formula  symmetry  case  theory  remark  result
Pt  Fm-3m  adsorbed atomic H on the (111) surface, unreconstructed, with the B step (close-packed, with a triangular microfacet), on the vicinal (332) surface with terraces 12.8 Å wide, one H per 8.3 Å of step, with H at the step, bonded to 2 Pt of the step's edge  RPBE on rescaled PBEsol geometries  not checked against measurements; a single point with large forces left, so relaxing it would change the energy  ΔE vs. lowest-energy terrace site 0.01 eV
MFM capacitor at 0 V (ferroelectric: tetragonal P4mm BaTiO3 (001), both electrodes: Cr (001))  -  16 cation planes thick, ending in TiO2 below and BaO above, bcc Cr strained to fit the film, single domain, polarized away from the top interface, planes counted from the interface that the polarization points away from  r²SCAN+rVV10  not checked against measurements; an interface reacted  LDOS at EF (cation plane 1) 0.039 per eV per cation; LDOS at EF (cation plane 2) 0.40 per eV per cation; LDOS at EF (cation plane 3) 0.0055 per eV per cation; LDOS at EF (cation plane 4) 0.53 per eV per cation; LDOS at EF (cation plane 5) 0.0053 per eV per cation; LDOS at EF (cation plane 6) 0.32 per eV per cation
amorphous 4:1:1 indium-gallium-zinc oxide  -  O atom (bonded to 2 In and 1 Ga at 1.90 to 2.13 Å), undefected host, quenched structure no. 1  DFT-r2SCAN  such values missed their lab check; a learned potential made the glass  NQCC C_Q for ¹⁷O 4.73 MHz; electric-field-gradient (EFG) asymmetry η 0.20
monoclinic Ga2O3  -  defect pair of a nitrogen atom occupying an oxygen lattice site and a lithium atom occupying a gallium lattice site, most stable geometry for each charge state  DFT-r2SCAN  the supercell may bias an open shell's anisotropy; not checked against measurements  strain derivative of the defect formation energy, dE_f/dε, for biaxial tension in the (001) plane, q = +2, EF at the VBM -127 meV/%; formation energy change per unit tensile strain under [100] uniaxial stress, q = +2, EF at the valence band maximum -57 meV/%
wurtzite Al0.75Sc0.25N with 16.7% Ga on the cation sublattice  -  +1% biaxially strained (0001) film, disorder represented by a single Al28Sc12Ga8N48 SQS, concerted polarization flip through the flat-layered hexagonal structure  HSE06 on r²SCAN+rVV10 geometries  -  calculated Eg (at the transition state) 3.00 eV
gaseous LaCl2(NEt2)  -  -  PBE0-D3(BJ)  -  magnitude of the dipole moment 4.48 D; highest occupied molecular orbital eigenvalue, ε_HOMO -6.64 eV; calculated HOMO/LUMO gap, ΔEH-L 4.74 eV; zero-point energy (ZPE) 365.6 kJ/mol; standard molar entropy at 298 K 485 J/(mol K); calculated harmonic wavenumber of the strongest IR absorption band 306 cm-1
initially clean monoclinic ZrO2(-111) with 1.5 HF per nm² adsorbed  -  surface area of 1.33 nm² per cell  r²SCAN+rVV10  -  number of back bonds broken in the simulation cell 0.0
the gas-phase reaction BH2(OiPr) → BH2(OH) + propene  -  -  ωB97M-V//PBE0-D3(BJ)  not checked against measurements  ΔH^‡(298 K), single step 250.7 kJ/mol; Gibbs free energy of activation at 298 K and 1 bar (one step) 246 kJ/mol; Gibbs free energy of activation at 500 K and 1 bar (one step) 243 kJ/mol; Gibbs free energy of activation at 700 K and 1 bar (one step) 239 kJ/mol
amorphous HfO2 on amorphous InGa3Zn2O8  -  model's 2 In atoms bonded to seven O in the amorphous InGa3Zn2O8 in a stack  PBEsol on HSE06 geometries  atoms' shifts narrowly missed their lab check; one small model of the interface  mean initial-state ΔBE(In 3d) relative to the a-InGa3Zn2O8 interior average 0.12 eV; lowest initial-state In 3d BE shift with respect to the average line position inside the a-InGa3Zn2O8 0.08 eV; In 3d ΔBE_max (initial state, vs. a-InGa3Zn2O8 interior mean) 0.17 eV
first transition state in the aqueous cleavage of the Si-H bond of Si(SiH3)3-H (a cluster model of silicon) by HF2⁻ with NH4⁺  -  3 further explicit waters, etchant at 1 mol/L, its parts already together, associative path; at this point: Si-F forms  ωB97M-V/SMD//B3LYP-D4  -  Wiberg bond order (WBO) of the silicon–hydrogen bond to the leaving group 0.93; intrinsic atomic orbital partial charge on the central silicon atom 0.23 e; intrinsic atomic orbital (IAO) charge of the departing hydrogen -0.13 e; WBI(Si–F, forming) 0.16
bare TiN(100)  -  reaction Ru(chd)(CO)3 → Ru(chd)(CO)2* + CO* (Ru(chd)(CO)3 = tricarbonyl(1,3-cyclohexadiene)ruthenium) at a full inhibitor layer of acetic acid (bound by AcOH → C2H3O2* + ½ H2; 5.6 per nm²), less one molecule per cell,, 1.78 nm² cell, gas at 10 Pa  transition-state theory on optB88-vdW//r²SCAN+rVV10  not checked against measurements; from a constrained structure, not a true saddle; its electronic state is in doubt; the product can fall back, so it assumes a further step that takes 1 s; with estimated vibrations  base-10 logarithm of the per-site net rate in s⁻¹ at 150 °C, assuming no competing reactions -11.2; base-10 logarithm of the per-site net rate in s⁻¹ at 250 °C, assuming no competing reactions -11.0; base-10 logarithm of the per-site net rate in s⁻¹ at 350 °C, assuming no competing reactions -11.7
8 F atoms per nm² between two Os2Al3-type Ru2Al3(110) crystals  -  stack given from the bottom upwards, close-packed rows aligned  DFT-r2SCAN  an idealized interface; a lower structure may exist  average Bader charge of F atoms in the interlayer -0.97 e; d_min(F-Al) 1.75 Å; d_min(F-Ru) 2.41 Å